Simulation summary

sodium aluminum molybdate (P-3m1, No. 164) by DFT (PBEsol) (remark: doubtful: two programs disagree under PBEsol) -> Δn (ne − no) -0.065
SrZnCdF6 (P312, No. 149) by r2SCAN meta-GGA (remark: doubtful: two programs disagree under PBEsol) -> Δn (ne − no) -0.038